Simulation summary

Within RPBE ΔSCF on r2SCAN+rVV10 geometries, a surface Ir atom (bonded to 9 Ir, and to F of the adsorbate; 1.2 Å below the adsorbate-free surface's top heavy atom) beside intact adsorbed ClF3 on Ir(111), with a quarter layer of O in fcc hollows (2×2) (coverage 0.98 per nm²) (remark: its lab check passed, but had no case like this; partly dissociated, with a bond stretched by over 18%; at best metastable, as a reacted form is lower) is found to have an Ir 4f7/2 binding energy (referenced to the Fermi level, calibrated to one measured line) of 60.59 eV and an Ir 4f7/2 binding energy shift relative to the substrate peak of -0.22 eV.